[PBEsol] tetragonal ordered Ga0.2Al0.8As (#119): polycrystalline longitudinal elastic wave velocity v_l = 5.592 km s⁻¹, polycrystalline transverse sound velocity = 3.165 km s⁻¹, Debye temperature derived from elastic moduli = 369.1 K